Simulation summary

r²SCAN predicts that Mg2AlSi2N5 (Cc, no. 9) (NSP calculation) has an atomic volume of 10.6 Å3/atom.
HSE06 gives potassium iodide (Pm-3m, no. 221) a calculated band gap E_g of 4.31 eV. As measured, KI (Fm-3m) has a band gap of 6.34 eV.
the RPA on formation and cohesion (on PBEsol's orbitals) gives CsCl-type TiTc a cohesive energy in the random-phase approximation of 6.07 eV atom⁻¹.
r2SCAN+rVV10 predicts that Os3C4O4Br8 (P-1, no. 2) has a calculated band gap E_g of 1.15 eV.